Computed values

Task: estimate the DFT-r2SCAN result for Ti8O15 (P-1).
Answer: E_form -3.31 eV atom⁻¹
In experiments on it, the formation enthalpy is -7105 kJ/mol (298 K).

Q: What does DFT-r2SCAN give for CdK2O2 (P21/c)?
A: The E_form is -1.26 eV atom⁻¹.

Task: estimate the r2SCAN+rVV10 result for CsSb2Sc3Te2 (R-3m).
Answer: E_form -1.29 eV atom⁻¹

Task: estimate the DFT-r2SCAN result for AcGe3Os (Pm-3n).
Answer: E_form -0.39 eV atom⁻¹

Q: What does DFT-r2SCAN give for Ag15CdCu8O32P8 (P1)?
A: The E_form is -1.26 eV atom⁻¹.

Q: What does DFT-r2SCAN give for GeSi4Th2Y (Amm2)?
A: The E_form is -0.66 eV atom⁻¹.

Q: What does DFT (LDA) give for Al3GeNi4 (Im-3m)?
A: The E_form is -0.58 eV atom⁻¹.

Q: What does DFT-r2SCAN give for DyRh2Ge2 (I4/mmm)?
A: The E_form is -0.96 eV atom⁻¹.

Task: estimate the DFT-PBEsol result for Al2Be2Co4O11 (C2/c).
Answer: E_form -1.89 eV atom⁻¹

Task: estimate the revTPSS result for NbNi2 (Immm).
Answer: E_form -0.23 eV atom⁻¹

Task: estimate the DFT-r2SCAN result for C6TaZr5 (C2/c).
Answer: E_form -0.98 eV atom⁻¹

Q: What does r2SCAN+rVV10 give for I7Nb3Te (P3m1)?
A: The E_form is -0.68 eV atom⁻¹.

Q: What does DFT-r2SCAN give for InSe8V6 (P-3)?
A: The E_form is -0.95 eV atom⁻¹.

Q: What does DFT-r2SCAN give for Al4Ni3O12Y (Im-3)?
A: The E_form is -2.50 eV atom⁻¹.

Q: What does DFT-HSE06 give for Hf15O48PdZn16 (R3)?
A: The E_form is -2.60 eV atom⁻¹.

Task: estimate the DFT-r2SCAN result for Hf2LuN2 (R-3m).
Answer: E_form -1.63 eV atom⁻¹

Task: estimate the DFT-HSE06 result for Ba3Ge2In3O14Ta (P3).
Answer: E_form -2.30 eV atom⁻¹

Task: estimate the DFT-r2SCAN result for Nb4O14Ru3 (P42/mnm).
Answer: E_form -2.22 eV atom⁻¹

Task: estimate the r2SCAN+rVV10 result for KHf6N8 (P-3m1).
Answer: E_form -1.78 eV atom⁻¹

Q: What does DFT-r2SCAN give for Cu3NbPo4 (P-43m)?
A: The E_form is -0.12 eV atom⁻¹.

Task: estimate the DFT-r2SCAN result for Ge5N18Ti10 (Cm).
Answer: E_form -1.20 eV atom⁻¹

Task: estimate the r2SCAN+D4 result for Bi2C2Sc2Zr (R-3m).
Answer: E_form -0.31 eV atom⁻¹

Q: What does r2SCAN+rVV10 give for CrO8ReTl (P-3)?
A: The E_form is -1.48 eV atom⁻¹.

Task: estimate the r2SCAN+rVV10 result for Al2MgOs3Ru3Si7 (P-1).
Answer: E_form -0.57 eV atom⁻¹

Task: estimate the revTPSS result for Al4Ir2Re (I41/amd).
Answer: E_form -0.62 eV atom⁻¹

Q: What does r2SCAN+rVV10 give for GaI4In (Pnna)?
A: The E_form is -0.56 eV atom⁻¹.

Q: What does DFT-r2SCAN give for O2Si (Ibam)?
A: The E_form is -3.02 eV atom⁻¹.
In the lab, O2Si (phase not stated) shows a formation enthalpy of -911 kJ/mol (298 K, crystalline).

Q: What does DFT-HSE06 give for Be3La6O24Sc4Si3 (I-43d)?
A: The E_form is -3.35 eV atom⁻¹.

Task: estimate the DFT-r2SCAN result for AcCo2Si2 (P4/nmm).
Answer: E_form -0.44 eV atom⁻¹

Task: estimate the r2SCAN+rVV10 result for AuF9Sn (P-3).
Answer: E_form -1.70 eV atom⁻¹

Q: What does DFT-r2SCAN give for CuInMg30O72V16 (P3)?
A: The E_form is -2.72 eV atom⁻¹.

Task: estimate the DFT-r2SCAN result for CdIrO6Sr2 (P21/c).
Answer: E_form -1.94 eV atom⁻¹